Simulation summary

Crystal	Symmetry	System	Method	Remark	Result
Cd2Hg3ZnTe6	Cm	at a pressure of 4 GPa	r²SCANh	-	computed bandgap 0.9 eV
La2Ni4P3	I-4m2	-	HISS+SOC	-	electronic density of states near the Fermi level (within about 0.2 eV) 0.200 states/eV per atom
FeNi2B	Pnma	+1.5% (001) biaxial strain	TM	-	electronic density of states near the Fermi level (within about 0.4 eV) 0.702 states/eV per atom; spin polarization near the Fermi level -45.70 %; maximum local spin moment 2.461 Bohr magnetons
Hf6AlGaN	P3m1	at the lattice parameters of Hf6InGaN	HISS	-	computed bandgap 0.0 eV
CsIrS2	R3m	-	DFT (PBEsol)	-	average volume per atom 22 A^3/atom
Pb6SSe4Te	P3m1	-2.4% (0001) biaxial strain	hybrid DFT (HSE06)	-	lattice parameter a 4.273 Å; c 21.97 Å; ρ 8.217 g/cc; mean nearest-neighbour distance 3.053 Å; d_min(S–first shell) 2.989 Å; longest S–X distance (X = first-shell neighbor) 2.991 Å
Ba2UMnO6	Fm-3m	-	DFT (PBEsol)	-	maximum local spin moment 4.062 Bohr magnetons
GaNbO4	P2/c	-	MACE-MPA-0 (machine-learned potential)	-	frequency of the lowest Γ-point optical mode (negative values denote imaginary frequencies) 117.7 cm⁻¹
Ni2AgAl4	R3m	on the lattice of Ni2CuAl4	DFT (r2SCAN)	-	electronic density of states near the Fermi level (within about 0.2 eV) 0.383 states/eV per atom
SrZn7O8	P3m1	-	rigid-ion Morse (force field)	-	bulk modulus 123 GPa
Ca2LaIn9	I4/mmm	I4/mmm order with 56% unlike pairs	r²SCAN+SOC	doubtful: it includes the strain energy of another functional's geometry	heat of formation -0.5 eV per atom
ScIn2SiTe2	C2/c	at a pressure of 1 GPa	DFT (r2SCAN)	-	average volume per atom 26 A^3/atom
Sc3RhCo2	I4/mmm	I4/mmm order with 67% unlike pairs	rMS-RPBEl	-	computed bandgap 0.0 eV
CoPdZrSi2	C2	-	GAM	-	computed bandgap 0.0 eV
CuZrF6	P-1	-	DFT (r2SCAN)	-	ρ 3.990 g/cc; mean nearest-neighbour distance 1.951 Å; lattice parameter a 5.164 Å; b 5.209 Å; c 5.513 Å; average Zr-site bond length (6 nearest neighbors) 2.021 Å
NaPbSeF	P4/nmm	-	DFT (PBEsol)	doubtful: the cell is unstable against strain in DFT	elastic stiffness constant C11 78.03 GPa; elastic stiffness constant C12 34.66 GPa; elastic stiffness constant C13 34.28 GPa; elastic stiffness constant C33 61.69 GPa; elastic stiffness constant C44 -15.33 GPa; shear modulus (VRH average) 11.57 GPa